{"compound": "Cd₆STe₅", "space_group": "C222, No. 21", "method": "DFT (PBEsol)", "polycrystalline transverse sound velocity [km s⁻¹]": 1.587, "θ_D from elastic constants [K]": 166.7}
{"compound": "VLiSe₃", "space_group": "Cm, No. 8", "method": "BEEF-vdW", "polycrystalline transverse sound velocity [km s⁻¹]": 1.324, "θ_D from elastic constants [K]": 145.3}
{"compound": "Al₂Fe₂Re₃Cr", "space_group": "Fmmm, No. 69", "method": "SevenNet-0 (machine-learned potential)", "remark": "doubtful: it relaxed to a cell whose proportions differ from the given one's by over 8%", "polycrystalline transverse sound velocity [km s⁻¹]": 1.793, "θ_D from elastic constants [K]": 255.0}
{"compound": "Hg₆S₂TeSe₃", "space_group": "P1, No. 1", "method": "PET-MAD-S 1.6 (machine-learned potential)", "polycrystalline transverse sound velocity [km s⁻¹]": 1.295, "θ_D from elastic constants [K]": 140.9}
{"compound": "Al₃Ir₃Zr₂HfMg₃", "space_group": "Imm2, No. 44", "method": "PET-OMAD-S (machine-learned potential)", "polycrystalline transverse sound velocity [km s⁻¹]": 2.296, "θ_D from elastic constants [K]": 302.3}
{"compound": "Ag₈CaSr₃", "space_group": "Cm, No. 8", "method": "SevenNet-l3i5 (machine-learned potential)", "polycrystalline transverse sound velocity [km s⁻¹]": 1.472, "θ_D from elastic constants [K]": 166.6}
{"compound": "K3RbCu2Sb2", "space_group": "Pm", "method": "r2SCAN meta-GGA", "polycrystalline transverse sound velocity [km s⁻¹]": 1.500, "θ_D from elastic constants [K]": 155.1}
{"compound": "ZnPd₂V", "space_group": "Fmmm, No. 69", "method": "r2SCAN meta-GGA", "polycrystalline transverse sound velocity [km s⁻¹]": 2.595, "θ_D from elastic constants [K]": 356.1}
{"compound": "ZnCu₂GeTe₂Se₂", "space_group": "P1, No. 1", "method": "SevenNet-l3i5 (machine-learned potential)", "polycrystalline transverse sound velocity [km s⁻¹]": 1.852, "θ_D from elastic constants [K]": 211.6}
{"compound": "SnBa₂O₄", "space_group": "Fddd, No. 70", "method": "HSE06 hybrid DFT", "polycrystalline transverse sound velocity [km s⁻¹]": 2.042, "θ_D from elastic constants [K]": 251.0}
{"compound": "Hg₄Cd₂Se₅S", "space_group": "Cm, No. 8", "method": "MACE-MPA-0+D3(BJ) (machine-learned potential)", "polycrystalline transverse sound velocity [km s⁻¹]": 1.230, "θ_D from elastic constants [K]": 135.1}
{"compound": "Mn6SiGe2", "space_group": "P-62m", "method": "DFT (PBEsol)", "polycrystalline transverse sound velocity [km s⁻¹]": 2.785, "θ_D from elastic constants [K]": 394.5}
{"compound": "LaCo2Sn2B", "space_group": "P4/mmm", "method": "DFT (PBEsol)", "remark": "doubtful: it relaxed to a cell whose proportions differ from the given one's by over 8%", "polycrystalline transverse sound velocity [km s⁻¹]": 2.745, "θ_D from elastic constants [K]": 355.4}
{"compound": "Sr4MgCdP2As2", "space_group": "Pm", "method": "DFT (PBEsol)", "polycrystalline transverse sound velocity [km s⁻¹]": 2.091, "θ_D from elastic constants [K]": 231.1}
{"compound": "Ga₃AlS₂Se₄", "space_group": "Cm, No. 8", "method": "MACE-MPA-0 (machine-learned potential)", "polycrystalline transverse sound velocity [km s⁻¹]": 1.733, "θ_D from elastic constants [K]": 188.9}
{"compound": "Nb₅TaSi₂", "space_group": "P4̄m2, No. 115", "method": "PET-MAD-S 1.6 (machine-learned potential)", "polycrystalline transverse sound velocity [km s⁻¹]": 2.790, "θ_D from elastic constants [K]": 362.5}
{"compound": "KCsSb₂STe₂Se", "space_group": "P1, No. 1", "method": "DFT (PBEsol)", "polycrystalline transverse sound velocity [km s⁻¹]": 1.070, "θ_D from elastic constants [K]": 106.4}
{"compound": "Zn₂HgCd₃Te₅Se", "space_group": "Cm, No. 8", "method": "PET-OMat-S (machine-learned potential)", "polycrystalline transverse sound velocity [km s⁻¹]": 1.667, "θ_D from elastic constants [K]": 173.2}
{"compound": "Ga₄CdZnO₈", "space_group": "C2/m, No. 12", "method": "GFN1-xTB (tight binding)", "polycrystalline transverse sound velocity [km s⁻¹]": 2.490, "θ_D from elastic constants [K]": 368.3}
{"compound": "CsRbAs2F8", "space_group": "C2", "method": "DFT (PBEsol)", "polycrystalline transverse sound velocity [km s⁻¹]": 1.087, "θ_D from elastic constants [K]": 134.2}
{"compound": "FePtF6", "space_group": "R-3", "method": "DFT (PBEsol)", "polycrystalline transverse sound velocity [km s⁻¹]": 1.990, "θ_D from elastic constants [K]": 277.9}
{"compound": "Zn₅CdSSe₅", "space_group": "Cm, No. 8", "method": "DFT (PBEsol)", "polycrystalline transverse sound velocity [km s⁻¹]": 2.203, "θ_D from elastic constants [K]": 259.6}
{"compound": "Au₂Ag₄Y₄CaSr", "space_group": "Imm2, No. 44", "method": "MACE-MPA-0 (machine-learned potential)", "polycrystalline transverse sound velocity [km s⁻¹]": 1.848, "θ_D from elastic constants [K]": 209.4}
{"compound": "GaInY₄N₆", "space_group": "P2/m, No. 10", "method": "DFT (PBEsol)", "polycrystalline transverse sound velocity [km s⁻¹]": 3.421, "θ_D from elastic constants [K]": 482.0}
{"compound": "ZnCeLaCa", "space_group": "I4/mmm, No. 139", "method": "DFT (PBEsol)", "polycrystalline transverse sound velocity [km s⁻¹]": 1.669, "θ_D from elastic constants [K]": 177.5}
{"compound": "ZnCd₃Te₃S", "space_group": "Pmm2, No. 25", "method": "MACE-MPA-0 (machine-learned potential)", "polycrystalline transverse sound velocity [km s⁻¹]": 1.694, "θ_D from elastic constants [K]": 178.0}
{"compound": "MgCa₃C₆", "space_group": "Pm, No. 6", "method": "DFT (PBEsol)", "polycrystalline transverse sound velocity [km s⁻¹]": 2.841, "θ_D from elastic constants [K]": 383.3}
{"compound": "Ga₄Sr₃BaSi₄", "space_group": "P6̄m2, No. 187", "method": "DFT (PBEsol)", "polycrystalline transverse sound velocity [km s⁻¹]": 3.068, "θ_D from elastic constants [K]": 350.0}
{"compound": "HfZnS₃", "space_group": "R3̄c, No. 167", "method": "DFT-LDA", "polycrystalline transverse sound velocity [km s⁻¹]": 2.521, "θ_D from elastic constants [K]": 312.7}
{"compound": "Sc4ZrTi3In4", "space_group": "C2/m", "method": "PET-OMat-S (machine-learned potential)", "polycrystalline transverse sound velocity [km s⁻¹]": 2.735, "θ_D from elastic constants [K]": 326.1}
{"compound": "Al₂CuCo", "space_group": "Imm2, No. 44", "method": "r2SCAN meta-GGA", "polycrystalline transverse sound velocity [km s⁻¹]": 3.046, "θ_D from elastic constants [K]": 442.9}
{"compound": "Mg3STe2", "space_group": "Imm2", "method": "BEEF-vdW", "polycrystalline transverse sound velocity [km s⁻¹]": 2.141, "θ_D from elastic constants [K]": 228.9}